First-principles data

With PET-MAD-S 1.6 (machine-learned potential), we obtain for MgCuAgHfTe4 [I-4] a speed of sound (shear waves, polycrystal) of 1.301 km s⁻¹ and a Debye temperature Θ_D from the average sound velocity of 138.8 K.